hexagonal Ag3Cd (P63/mmc), (0001) slab, 7.2 Å film; PBEsol; surface formation energy 0.89 J m-2
Ga2InPAs2 (I-4m2), (100) surface, 6.1 Å film; PBE+D3(BJ) (remark: doubtful: it includes the strain energy of another functional's geometry); surface formation energy 0.86 J m-2
orthorhombic barium dichloride; HSE06@PBE; theoretical largest eigenvalue gap in the neighborhood of the Fermi level 6.359 eV; theoretical electronic gap between occupied and empty levels 6.359 eV
trigonal Zn3SSe2 (P3m1), (11-20) slab, 6.0 Å film; HSE06@PBE; electron affinity 3.49 eV
monoclinic lithium metatitanate (C2/c), (010) slab, 4.3 Å film; revPBE; theoretical bandgap 2.28 eV
cubic Ta3Nb (Fm-3m), neutral Ta-on-Nb antisite defect, 32-atom cell; MS2; DOS near EF (about ±0.4 eV) 1.278 states/eV per atom
1T-HfSe2 (P-3m1), sheet, 3 layers; PBE+D3(BJ); energy of cleavage 0.46 J m-2
Au (Fm-3m), (111) surface, 16.5 Å film; revPBE+D3(BJ); theoretical bandgap 0.00 eV; vs expt.: bulk Au (Fm-3m): band gap 0 eV (a metal, no gap)
monoclinic Sc3In2GaN6 (C2/m), (100) slab, 4.8 Å film; r2SCAN (remark: doubtful: the gap is so narrow that the bands may be crossed or inverted); theoretical minimum direct energy gap 0.026 eV
tetragonal TaSiAs (P4/nmm), (100) slab, 3.5 Å film; PET-OMAD-S (machine-learned potential); surface formation energy 1.71 J m-2
trigonal ScCu2InO4 (P-3m1), neutral missing In atom, 32-atom cell, from the pure elements; MACE-MPA-0 (machine-learned potential); E_f 5.20 eV
W2GeSi3 (Amm2), (010) surface, 9.2 Å film; rSCAN; work function φ 4.46 eV
InGa2Al3As2P4 (Cm); PBEsol; CBM effective mass 0.19 mₑ
LiBaBi (P-62m), Cd substituting for Li, 16.7% Cd; PBE; theoretical electronic gap between occupied and empty levels 0.000 eV
rhombohedral InBP2 (R3m), (11-20) slab, 3.6 Å film; PBE; ionisation energy 5.27 eV
hexagonal SiGe (P63/mmc), neutral missing Ge atom, 32-atom cell, Ge-rich; PBE (remark: doubtful: it includes the strain energy of another functional's geometry); E_f 2.78 eV